First-principles data

Cs2AgClF8 (Immm) | r2SCAN | volume per atom: 18 Å³/atom
LuNb2AlC2 (P63/mmc) | r2SCAN | volume per atom: 15 Å³/atom